Simulation summary

[HSEsol] HfNb₄ in C2/m: calculated band gap = 0.00 eV